- TaP [I41md, No. 109], Bi on the P site, site fraction 1/18: rMS-RPBEl (remark: doubtful: it includes the strain energy of another functional's geometry) substitution energy 4.2 eV
- YGa2Sb [P4/mmm, No. 123], Bi on the Sb site, site fraction 1/8: DFT (LDA) (remark: doubtful: it includes the strain energy of another functional's geometry) substitution energy 0.4 eV
- ordered In0.5Ga0.5S [C2/c, No. 15]: PET-OMat-S (machine-learned potential) volume 26 Å³/atom
- Pt2Sn [I4/mmm, No. 139], (100) surface plane, d_slab = 7.8 Å: DFT-HSE06 work function 4.8 eV
- Hf2TiSnS8 [C2/m, No. 12], nanosheet, 2L: optB88-vdW electron affinity 6.2 eV
- B2 NiMn, Fe on the Mn site, site fraction 1/16: DFT-r2SCAN density of states within about 0.4 eV of the Fermi level 0.573 states/eV per atom, spin polarisation near the Fermi level -46.59 %, net spin moment of the cell 75.56 μB, largest spin moment on one atom 3.874 μB
- Li2TiF6 [P-31m, No. 162], O on the F site, 2.78% O-doped: DFT-r2SCAN net spin moment of the cell 1 μB, largest spin moment on one atom 0.790 μB
- LaCu2O4 [I41/a, No. 88], neutral O vacancy, 28-atom supercell: PBEsol+DMFT largest lasting moment of a d shell in the paramagnet 0.549 μB, largest instantaneous moment of a d shell 0.901 μB
- ordered SnS0.75Se0.75Te0.5 [Pm, No. 6]: HISS density of states within about 0.4 eV of the Fermi level 0.118 states/eV per atom
- Ni2Cu4Sn7Sb [Pm, No. 6]: DFT-PBEsol density of states within about 0.4 eV of the Fermi level 0.409 states/eV per atom
- Sc4Tl3InSe8 [R-3m, No. 166]: r2SCANh+SOC volume 26 Å³/atom
- VNi [P4/mmm, No. 123], (110) surface plane, d_slab = 10.6 Å: DFT-HSE06 work function 4.2 eV
- HfSnS4 [Pmc21, No. 26]: r2SCAN+D3(BJ) energy of formation -1.2 eV/atom
- SrMg2I6, Cl on the I site (next to 2 Mg and 1 Sr) in a sheet, site fraction 1/18: DFT-HSE06 computed widest gap near the Fermi level 4.561 eV, computed gap between filled and empty levels 4.561 eV
- CuMnBiSe3 [P21/m, No. 11], (001) surface plane, d_slab = 16.5 Å: DFT-HSE06 (remark: not the ground state) mean distance to the nearest neighbour 2.603 Å, distance between the film's outermost nuclei 14.80 Å, shortest distance between two atoms 2.438 Å
- Ca2MnSbO6 [C2/m, No. 12], neutral Sb vacancy, 40-atom supercell: AM05 (remark: not the ground state) net spin moment of the cell 11 μB, largest spin moment on one atom 2.602 μB